Computed values

With DD-RSH-CAM, we obtain for potassium on the barium site (KBa) in tetragonal Ba2OTe [#129] (Wyckoff site 2a, x = 0.75, y = 0.25, z = 0) (remark: further charges may be stable) an acceptor ionization energy (0/-1) of 0.51 eV and a (0/-1) acceptor level below the conduction band of 2.69 eV. With HSE06 hybrid DFT, we obtain for Ga on Hf's site next to Si on Hf's site in HfZrO4 [Pc] (an ordered alloy) (remark: some electrons of Ga_Hf–Si_Hf(-3) may be the host's own) a (-1/-3) transition level above the valence band of 5.13 eV and a (-1/-3) transition level below the conduction band of 0.45 eV.